We ran PBEsol on Na₂SrBe₂F₈ (No. 166) (+1.2% shear deformation between [112̄0] and [11̄00]) (remark: doubtful: the cell's symmetry or starting geometry may have kept it from a lower structure) and found that its harmonic mean of the directional hole effective masses is 4.383 m0 and its strain energy is -0.251 meV/atom.